crystal & symmetry & functional & remark & energy of formation [eV/atom] \\
\hline
TaSn$_{2}$S$_{3}$Se$_{3}$ & Cm, no. 8 & r2SCAN+D3(BJ)+SOC & doubtful: it includes the strain energy of another functional's geometry & -0.66 \\